Simulation summary

alpha-GaN, +1.2% [1-100] uniaxial strain by Stillinger-Weber (force field) -> strain energy E_s 1.451 meV per atom, uniaxial normal stress (compression negative) 3.388 GPa
SeSnTeZn [P-6m2] by HSEsol -> calculated minimum direct band gap 0.927 eV
Br4HgPb, sheet, lattice parameters set to CdHgBr4 values by DFT-PBEsol -> electron affinity χ 4.71 eV
HfNi2Si2 [I4/mmm], under biaxial strain of +2% in the (001) plane by PET-OMAD-S (machine-learned potential) -> atomic volume 13.5 Å^3/atom
GeNa2O3 [Cmc2_1], under biaxial strain of -3% in the (001) plane by vdW-DF-cx -> calculated minimum direct band gap 3.604 eV
BePbS2 [P-6m2] by DFT (LDA) (remark: doubtful) -> electron effective mass 1.27 m₀
Mo2TaW2 [Fmm2] by DFT-PBE -> atomic volume 16.4 Å^3/atom
Al7As6P [R3m], lattice parameters set to Ga7PAs6 values by DFT-PBE -> calculated minimum direct band gap 1.807 eV